Within r2SCAN+rVV10, Rb2BaCr2O8 (R-3m, #166) is found to have a crystal density of 4.27 g/cc, a formation energy with respect to competing phases of -17 meV per atom and a cohesive energy (E_coh) of 5.04 eV/atom.
Within DFT-r2SCAN, KNa2AuO2 (Pnnm) is found to have a formation energy from the elements of -1.21 eV/atom.
VRe2 (I4/mmm) was studied in DFT-r2SCAN, where its G equals 163 GPa and its tensile modulus equals 420 GPa.
Bi3SbS6 (Pmc21) was studied in r2SCAN+D4, where its formation energy from the elements equals -0.41 eV/atom.
TlCoO2(OH)2 (Pc, #7) was studied in r2SCAN+rVV10, where its bulk modulus K equals 102 GPa.
BaSrCaH4Br2 (P4/nmm, #129) was studied in DFT-r2SCAN, where its G equals 21 GPa and its tensile modulus equals 52 GPa.
ordered In0.5Al0.5P (Pmc21, #26) was studied in DFT-HSE06, where its net magnetization equals 0.00 μB per atom.
WO3 (P6cc, #184) was studied in DFT-r2SCAN, where its net magnetization equals 0.00 μB per atom.
Within DFT-r2SCAN, Sr4Ti3GeO12 (100) (P4/m, #83) is found to have a specific surface energy of 1.31 J/m².
Within r2SCAN+U, CuIrO2 (P63/mmc, #194) is found to have a bulk modulus K of 192 GPa.
Be3ZnGa4As4Te4 (P2221, #17) was studied in DFT-r2SCAN, where its crystal density equals 5.23 g/cc, its formation energy with respect to competing phases equals 33 meV per atom and its cohesive energy (E_coh) equals 3.23 eV/atom.
Fe11Si5 (Pm-3m) was studied in DFT-r2SCAN, where its volume per atom equals 10.6 Å³/atom.
CuBeAlSiPN5 (C2221, #20) was studied in DFT-r2SCAN, where its bulk modulus K equals 228 GPa.
Sc3TiRh4SbTe3 (P-43m, #215) was studied in evGW0 from r2SCAN, where its minimum direct band gap (evGW0) equals 1.26 eV.
Ba3InAs3 (Pnma, #62) was studied in DFT-HSE06, where its theoretical minimum direct band gap equals 1.05 eV and its theoretical energy gap including spin-orbit interaction equals 0.96 eV.
Within DFT-r2SCAN, Mg31Pd2Zr15O64 (P1) is found to have a volume per atom of 12.8 Å³/atom.